Simulation summary

Within HSE, the tetragonal Nb2MoZn (1 1 0) surface (P4/mmm) (6.9 Å thick film) is found to have a D(E) averaged from about 0.2 eV below to about 0.2 eV above E_F of 0.669 states/eV per atom.
Within r2SCAN+rVV10, a neutral V-on-Cr antisite (next to 2 Cr and 6 V) in V3Cr5 (Im-3m) (32-atom cell, Cr-rich) is found to have a ΔE_f of -0.27 eV.
the hexagonal NiSn (11-20) surface (P6_3/mmc) (13.7 Å thick film) was studied in vdW-DF2, where its calculated band-gap energy equals 0.00 eV.
tetragonal LaPt2ZnSi (P4/nmm) was studied in DFT-LDA, where its D(E) averaged from about 0.2 eV below to about 0.2 eV above E_F equals 0.745 states/eV per atom.